Calculated properties

| Crystal | Space group | System | Method | Result |
|---|---|---|---|---|
| Y4Hf3 | I4/mmm, No. 139 | biaxially strained by +3% in the (001) plane | optB88-vdW | calculated band gap 0.00 eV |
| SnSi7C3Ge5 | R3m, No. 160 | - | r²SCAN+rVV10 | volume 17.6 Å³/atom |
| Ca4MgTe4S | Immm, No. 71 | - | evGW0@r²SCAN | calculated band gap 3.34 eV |
| LuRuZn4 | F-43m, No. 216 | - | OFR2 | energy of formation -0.32 eV/atom |
| cubic perovskite CaNbO3 | - | - | PBEsol | energy of formation -2.81 eV/atom |
| Sn4Se5S3 | Pm, No. 6 | - | DD-RSH-CAM+SOC | calculated smallest direct gap 1.496 eV |
| Ca3La6BC2Ga3 | C2/m, No. 12 | - | r2SCAN | density of states within about 0.4 eV of the Fermi level 0.886 states/eV per atom |
| CsKCa2Sb2 | P4mm, No. 99 | - | PBEsol | bulk modulus 19 GPa |
| PbGeTeO6 | P312, No. 149 | - | HSE06 | calculated smallest direct gap 3.980 eV; hole mass (harmonic mean over directions) 0.606 m_e |
| Mn2Ga2AlIn | Amm2, No. 38 | - | PBEsol | net moment 0.46 μB/atom |
| Pt5Cu7 | Cmmm, No. 65 | fixed Ni5Cu7 cell | SevenNet-l3i5 (machine-learned potential) | bulk modulus 404 GPa |
| Hf2ZrSe3Te3 | P3m1, No. 156 | - | r²SCAN+rVV10 | energy of formation -1.28 eV/atom |